DFT results

Task: estimate the HSE06 hybrid DFT result for Zn$_4$In$_2$AsPN$_8$ in Pm.
Answer: volume 12.0 A^3/atom

Q: What does r2SCAN meta-GGA give for Sc$_3$PTe$_2$ in C2/c?
A: The density of states N(E) averaged over approximately E$_F$ ± 0.4 eV is 0.511 states/eV per atom.

Task: estimate the DFT (PBEsol) result for BiCuO$_2$ in R$\bar{3}$m.
Answer: elastic Debye temperature θ$_D$ 210.6 K

Task: estimate the DD-PBE0 result for InAl$_5$P$_2$As$_4$ in P3m1 (biaxially strained by -1% in the (0001) plane).
Answer: strong-absorption onset (α = 10 μm⁻¹) 3.115 eV, spectral reflectance at 589 nm 27.79 %, refractive index n (λ = 589 nm) 3.228, optical extinction coefficient at a wavelength of 589 nm 0.070, refractive index n (λ = 193 nm) 1.632 and optical extinction coefficient at a wavelength of 193 nm 2.873

Q: What does SevenNet-l3i5+D3(BJ) (machine-learned potential) give for Y$_2$ScInO$_6$ in R$\bar{3}$?
A: The volume is 13.6 A^3/atom.

Task: estimate the DFT (PBEsol) result for La$_2$FeCuGe$_2$ in P$\bar{6}$m2.
Answer: density of states N(E) averaged over approximately E$_F$ ± 0.2 eV 0.717 states/eV per atom, spin polarization ratio near the Fermi energy -54.20 % and maximum local spin moment 2.235 μB

Q: What does DFT-LDA give for Ba2Au3 in R-3m (remark: doubtful: it includes the strain energy of another functional's geometry)?
A: The heat of formation is -0.64 eV atom⁻¹.

Task: estimate the vdW-DF3-opt1 result for β-HgS in F-43m.
Answer: compression modulus 58 GPa
Measurements on HgS (phase not stated) find a bulk modulus of 68.6 GPa.